| crystal | symmetry | system | theory | remark | result | measured |
|---|---|---|---|---|---|---|
| ErMn2Ge2 | #139 | - | r2SCAN+rVV10 | 4f moments left out | largest local moment 3.45 Bohr magnetons; magnetic polarization J 0.00 T; magnitude of the spin polarization at the Fermi level 0.00 %; min(E_non-FM) − EFM -51 meV per magnetic atom | ordered moment 7.7 μB (for Er) |
| Y4C7 | #14 | interstitial Al | r²SCAN | - | Eb of one added Al atom -2.58 eV; voltage on addition of one Al atom -0.86 V; V(host + one Al atom) − V(host) 11.3 Å3; total magnetic moment of the cell with one extra Al atom relative to the pristine cell 0.00 Bohr magnetons | - |
| Ga2Al4O9 | P-3c1 | - | r2SCAN+rVV10 | - | elongation of the Wulff polyhedron 1; flatness of the Wulff construction 1.146; fractional area of the dominant set of symmetry-equivalent faces on the Wulff polyhedron 31 %; mean specific surface energy of the Wulff polyhedron 2.06 J/m2; formation energy of a 5 nm nanoparticle -2.808 eV per atom; particle sphericity from the Wulff construction 0.95 | - |
| monoclinic ZnWO4 | - | - | DD-r2SCANH with spin-orbit coupling | - | calculated Eg 5.0 eV | - |